HISS run on m-hafnium(IV) oxide, Re on the Hf site (ReHf), N↑ − N↓ equivalent to 3 μB at q = -2 and 2 μB at q = -3, higher-lying local minimum at q = -3 (remark: one charge is never the lowest (negative U); the spin is unsure; this method missed its lab check) finished: ε(3-/2-) − Ev = 6.39 eV, Ec − ε(3-/2-) = 0.19 eV